## clean (1̄11) face of ZrO₂ in the monoclinic phase, surface Zr atom (bonded to 5 O, and to O of the adsorbate; 1.0 Å below the adsorbate-free surface's top heavy atom) beside reacted tBuOH (split into C4H9O (on Zr) and H (on O)), coverage 0.75 per nm²
r²SCAN ΔSCF on r²SCAN+rVV10 geometries results
remark: its lab check passed, but had no case like this; other products may be lower; less sure for a transition metal in a compound
Zr 3d5/2 BE shift from the substrate signal: -0.14 eV
Zr 3d5/2 BE shift from the substrate line (initial-state part only): -0.29 eV
final-state term of ΔEB(Zr 3d5/2) relative to the substrate peak: 0.15 eV